rev-vdW-DF2 run on ZrZn in No. 221 finished: minimum Zn-Zn distance = 3.320 Å, nearest Zn–Zr separation = 2.875 Å, minimum Zr-Zr distance = 3.320 Å